{"compound": "BaZn2Ga5", "space_group": "Immm", "method": "PET-MAD-S 1.6 (machine-learned potential)", "isotropic shear modulus μ (Hill approximation) [GPa]": 22.85, "Young's modulus (Voigt–Reuss–Hill average) [GPa]": 59.99, "frequency of the highest optical mode at Γ in the computed cell [1/cm]": 236.7, "VRH Poisson's ratio": 0.312, "longitudinal wave velocity of the polycrystalline aggregate [km s⁻¹]": 3.649, "aggregate shear-wave velocity VS [km s⁻¹]": 1.906}
{"compound": "monoclinic TiTaAl2C4", "space_group": "C2/m", "method": "PET-OMat-S (machine-learned potential)", "isotropic shear modulus μ (Hill approximation) [GPa]": 111.3, "Young's modulus (Voigt–Reuss–Hill average) [GPa]": 283.9, "VRH Poisson's ratio": 0.276, "longitudinal wave velocity of the polycrystalline aggregate [km s⁻¹]": 7.350, "aggregate shear-wave velocity VS [km s⁻¹]": 4.088, "Debye temperature derived from elastic moduli [K]": 622.7}
{"compound": "tetragonal MnGaAl2", "space_group": "I4/mmm", "method": "PET-OMat-S (machine-learned potential)", "isotropic shear modulus μ (Hill approximation) [GPa]": 68.95, "Young's modulus (Voigt–Reuss–Hill average) [GPa]": 170.4, "elastic constant C11 [GPa]": 206.7, "elastic constant C12 [GPa]": 91.22, "elastic constant C13 [GPa]": 36.93, "elastic constant C33 [GPa]": 226.7}
{"compound": "monoclinic Ca2PtAs2", "space_group": "C2/m", "method": "PET-OMat-S (machine-learned potential)", "isotropic shear modulus μ (Hill approximation) [GPa]": 30.21, "Young's modulus (Voigt–Reuss–Hill average) [GPa]": 77.59, "VRH Poisson's ratio": 0.284, "longitudinal wave velocity of the polycrystalline aggregate [km s⁻¹]": 4.045, "aggregate shear-wave velocity VS [km s⁻¹]": 2.221, "Debye temperature derived from elastic moduli [K]": 259.0}
{"compound": "tetragonal Pt4Ni3Pd3Cu2", "space_group": "I4/mmm", "method": "EAM (force field)", "isotropic shear modulus μ (Hill approximation) [GPa]": 54.13, "Young's modulus (Voigt–Reuss–Hill average) [GPa]": 147.6, "frequency of the highest optical mode at Γ in the computed cell [1/cm]": 240.0, "alloy formation enthalpy from the P4/mmm parent compounds Pt2Pd3Cu and Pt2Ni3Cu [meV per atom]": 23.66, "VRH Poisson's ratio": 0.364, "longitudinal wave velocity of the polycrystalline aggregate [km s⁻¹]": 4.170}
{"compound": "orthorhombic In2Al5GaSb2As6", "space_group": "Fmm2", "method": "PET-OMat-S (machine-learned potential)", "isotropic shear modulus μ (Hill approximation) [GPa]": 31.62, "Young's modulus (Voigt–Reuss–Hill average) [GPa]": 79.86, "frequency of the highest optical mode at Γ in the computed cell [1/cm]": 349.1, "alloy formation enthalpy from the Pmm2 parent compounds InAl3SbAs3 and InGa3SbAs3 [meV per atom]": -2.888, "VRH Poisson's ratio": 0.263, "hardness (Vickers, empirical estimate) [GPa]": 4.774}
{"compound": "monoclinic Mn4FeNi5", "space_group": "P2/m", "method": "MACE-MPA-0 (machine-learned potential)", "isotropic shear modulus μ (Hill approximation) [GPa]": 73.59, "Young's modulus (Voigt–Reuss–Hill average) [GPa]": 191.5, "frequency of the highest optical mode at Γ in the computed cell [1/cm]": 259.7, "alloy formation enthalpy from the R-3m parent compounds Mn2Fe3 and Mn2Ni3 [meV per atom]": -8.139, "VRH Poisson's ratio": 0.301, "longitudinal wave velocity of the polycrystalline aggregate [km s⁻¹]": 5.521}
{"compound": "orthorhombic WCoPt2", "space_group": "Cmcm", "method": "MACE-MPA-0 (machine-learned potential)", "isotropic shear modulus μ (Hill approximation) [GPa]": 121.8, "Young's modulus (Voigt–Reuss–Hill average) [GPa]": 320.9, "frequency of the highest optical mode at Γ in the computed cell [1/cm]": 207.1, "alloy formation enthalpy from the P63/mmc parent compounds WCo3 and WPt3 [meV per atom]": -29.95, "VRH Poisson's ratio": 0.318, "longitudinal wave velocity of the polycrystalline aggregate [km s⁻¹]": 4.976}
{"compound": "tetragonal Hf2ZrNi", "space_group": "P4/mmm", "method": "PET-OMat-S (machine-learned potential)", "isotropic shear modulus μ (Hill approximation) [GPa]": 41.85, "Young's modulus (Voigt–Reuss–Hill average) [GPa]": 111.9, "elastic constant C11 [GPa]": 180.3, "elastic constant C12 [GPa]": 74.34, "elastic constant C13 [GPa]": 96.36, "elastic constant C33 [GPa]": 139.8}
{"compound": "monoclinic ZnHg2Se3", "space_group": "Cm", "method": "GGA-PBEsol", "isotropic shear modulus μ (Hill approximation) [GPa]": 17.81, "Young's modulus (Voigt–Reuss–Hill average) [GPa]": 48.25, "VRH Poisson's ratio": 0.355, "longitudinal wave velocity of the polycrystalline aggregate [km s⁻¹]": 3.288, "aggregate shear-wave velocity VS [km s⁻¹]": 1.560, "Debye temperature derived from elastic moduli [K]": 175.0}
{"compound": "tetragonal HfVGa", "space_group": "P4/nmm", "method": "PET-MAD-S 1.6 (machine-learned potential)", "isotropic shear modulus μ (Hill approximation) [GPa]": 42.54, "Young's modulus (Voigt–Reuss–Hill average) [GPa]": 115.5, "elastic constant C11 [GPa]": 152.7, "elastic constant C12 [GPa]": 145.8, "elastic constant C13 [GPa]": 91.41, "elastic constant C33 [GPa]": 251.6}
{"compound": "orthorhombic Cd2SnSiP4", "space_group": "Ama2", "method": "PET-MAD-S 1.6 (machine-learned potential)", "isotropic shear modulus μ (Hill approximation) [GPa]": 30.85, "Young's modulus (Voigt–Reuss–Hill average) [GPa]": 80.10, "frequency of the highest optical mode at Γ in the computed cell [1/cm]": 512.8, "VRH Poisson's ratio": 0.298, "longitudinal wave velocity of the polycrystalline aggregate [km s⁻¹]": 4.942, "aggregate shear-wave velocity VS [km s⁻¹]": 2.651}
{"compound": "MgPb2Sn3Te6", "space_group": "C2/m", "method": "GGA-PBEsol", "isotropic shear modulus μ (Hill approximation) [GPa]": 26.48, "Young's modulus (Voigt–Reuss–Hill average) [GPa]": 66.62, "VRH Poisson's ratio": 0.258}
{"compound": "tetragonal W2Mo5", "space_group": "I4/mmm", "method": "EAM (force field)", "isotropic shear modulus μ (Hill approximation) [GPa]": 131.3, "Young's modulus (Voigt–Reuss–Hill average) [GPa]": 341.6, "elastic constant C11 [GPa]": 476.6, "elastic constant C12 [GPa]": 189.9, "elastic constant C13 [GPa]": 190.1, "elastic constant C33 [GPa]": 476.6}
{"compound": "monoclinic Tb3Y2Ru2O12", "space_group": "C2/m", "method": "SevenNet-l3i5 (machine-learned potential)", "isotropic shear modulus μ (Hill approximation) [GPa]": 60.55, "Young's modulus (Voigt–Reuss–Hill average) [GPa]": 161.1, "frequency of the highest optical mode at Γ in the computed cell [1/cm]": 738.8, "VRH Poisson's ratio": 0.331, "longitudinal wave velocity of the polycrystalline aggregate [km s⁻¹]": 5.916, "aggregate shear-wave velocity VS [km s⁻¹]": 2.977}
{"compound": "cubic ZrRhAs", "space_group": "F-43m", "method": "GGA-PBEsol", "isotropic shear modulus μ (Hill approximation) [GPa]": 63.55, "Young's modulus (Voigt–Reuss–Hill average) [GPa]": 168.8, "elastic constant C11 [GPa]": 230.6, "elastic constant C12 [GPa]": 130.1, "elastic constant C44 [GPa]": 74.35, "VRH Poisson's ratio": 0.328}